{"compound": "WC-type niobium nitride", "system": "-1% uniaxial strain along [11-20]", "method": "PET-OMat-S (machine-learned potential)", "total energy per atom referenced to zero strain [meV atom⁻¹]": 1.740, "uniaxial stress (tension positive) [GPa]": -5.118}
{"compound": "CsCl-type PdIn", "system": "+2% biaxial strain in the (111) plane", "method": "PET-MAD-S 1.6 (machine-learned potential)", "total energy per atom referenced to zero strain [meV atom⁻¹]": 8.584, "average in-plane normal stress (+ tensile, − compressive) [GPa]": 3.874}
{"compound": "GaAl2P2As", "space_group": "I-4m2", "system": "+4.5% biaxial strain in the (001) plane", "method": "PET-OMAD-S (machine-learned potential)", "total energy per atom referenced to zero strain [meV atom⁻¹]": 27.38, "average in-plane normal stress (+ tensile, − compressive) [GPa]": 4.464}
{"compound": "Na2PbHgCl6", "space_group": "R3", "system": "+1.5% uniaxial strain along [1-100]", "method": "GGA-PBEsol", "total energy per atom referenced to zero strain [meV atom⁻¹]": 0.342, "uniaxial stress (tension positive) [GPa]": 0.274}
{"compound": "PbB2SnO6", "space_group": "R-3", "system": "+3% uniaxial strain along [0001]", "method": "LAK", "total energy per atom referenced to zero strain [meV atom⁻¹]": 2.268, "uniaxial stress (tension positive) [GPa]": 2.231}
{"compound": "silicon ditelluride (SiTe2)", "space_group": "Ibam", "system": "+1.5% biaxial strain in the (001) plane, other dimensions held", "method": "r²SCAN+D3(BJ)", "total energy per atom referenced to zero strain [meV atom⁻¹]": 1.130, "average in-plane normal stress (+ tensile, − compressive) [GPa]": 0.329}
{"compound": "rock-salt zinc oxide", "space_group": "Fm-3m", "system": "-0.75% uniaxial strain along [001]", "method": "LDA", "total energy per atom referenced to zero strain [meV atom⁻¹]": 0.273, "uniaxial stress (tension positive) [GPa]": -1.203}
{"compound": "ZnHgTe2", "space_group": "P3m1", "system": "+3% biaxial strain in the (11-20) plane", "method": "Stillinger-Weber (force field)", "total energy per atom referenced to zero strain [meV atom⁻¹]": 12.21, "average in-plane normal stress (+ tensile, − compressive) [GPa]": 2.027}
{"compound": "GeBi4Te7", "space_group": "P-3m1", "system": "-0.8% uniaxial strain along [11-20]", "method": "optB86b-vdW", "total energy per atom referenced to zero strain [meV atom⁻¹]": 0.339, "uniaxial stress (tension positive) [GPa]": -0.405}
{"compound": "SnSiO4", "space_group": "Cmmm", "system": "+1% uniaxial strain along [001]", "method": "rigid-ion Morse (force field)", "total energy per atom referenced to zero strain [meV atom⁻¹]": 0.946, "uniaxial stress (tension positive) [GPa]": 2.985}
{"compound": "Cs2PbBrI3", "space_group": "Immm", "system": "+0.8% biaxial strain in the (001) plane", "method": "GGA-PBEsol", "total energy per atom referenced to zero strain [meV atom⁻¹]": 0.668, "average in-plane normal stress (+ tensile, − compressive) [GPa]": 0.265}
{"compound": "orthorhombic antimony selenide", "space_group": "Pnma", "system": "-1% biaxial strain in the (100) plane", "method": "rVV10", "total energy per atom referenced to zero strain [meV atom⁻¹]": 1.171, "average in-plane normal stress (+ tensile, − compressive) [GPa]": -0.660}